Simulation summary

AM05 run on ferroelectric orthorhombic HfO2, (100)-oriented surface, 5.2 Å thick film (remark: doubtful: it includes the strain energy of another functional's geometry) finished: surface energy per unit area = 1.34 J/m^2
B3LYP run on Bi2FeAlO6 (R3), substitutional Pb on the Bi site (site 2 of 2), sublattice concentration 1/8 (remark: not the ground state) finished: computed max. energy gap near EF = 2.569 eV, computed energy gap between occupied and unoccupied states = 0.000 eV, net spin magnetic moment per cell = 19 μ_B, highest spin magnetic moment among all atomic sites = 4.130 μ_B